According to r2SCAN+rVV10, PtNi₃ (Cmmm) has a density of states within about 0.4 eV of the Fermi energy of 1.130 states/eV per atom, a spin polarization near the Fermi level of -73.40 % and a maximum local spin moment of 0.877 μ_B.

According to PBEsol+DMFT, the (1 0 0) surface plane of Fe₃RhPd₂ (Cmmm) (5.7 Å film) has a long-time d-shell moment in the paramagnet (maximum over sites) of 2.893 μ_B and a largest instantaneous d-electron local moment of 3.018 μ_B.

At the PET-OMat-S (machine-learned potential) level, AlGa₅Si₆P₆ (Cm) shows a cell volume per atom of 20.7 Å3/atom.

According to PBEsol+DMFT, substitutional Sn on the Pt site (Sn_Pt) in L12 MnPt₃ (Pm3̄m) (1 in 24) has a long-time d-shell moment in the paramagnet (maximum over sites) of 3.970 μ_B and a largest instantaneous d-electron local moment of 4.074 μ_B.